DFT results

At the r2SCAN+rVV10 level, the (111) facet of Cs5 I1 P2 (I4/mcm, No. 140) shows a surface energy of 0.3 J/m². At the r2SCAN level, the (110) facet of Mg1 Pd1 (P4/mmm, No. 123) shows a surface energy of 1.3 J/m². At the r2SCAN level, the (010) surface of ZrTa3C4 (Cmmm) shows a surface energy of 1.7 J/m². At the r2SCAN level, the (20-1) facet of Fe1 In3 Rh6 (P21/m, No. 11) shows a surface energy of 1.7 J/m². At the r2SCAN level, the (0001) facet of hexagonal NbSi2 shows a surface energy of 2.4 J/m². At the r2SCAN level, the (100) facet of Ge1 Sb16 Si7 Zn8 (I-4, No. 82) shows a surface energy of 0.6 J/m². According to r2SCAN+rVV10, the (102) surface of NiBi3 (Pnma) (no spin) has a surface energy of 0.4 J/m². At the r2SCAN+U level, the (010) facet of Li1 O5 V2 (Pmn21, No. 31) shows a surface energy of 0.4 J/m².